DFT results

According to HISS, CuLa$_{3}$Ge$_{3}$ (space group Imm2) (-1% biaxial strain in the (001) plane) has a V/N of 24.6 Å3/atom.
According to r2SCAN+rVV10, ZrHfSe2Te2 (space group P2/m) has a V/N of 28.4 Å3/atom.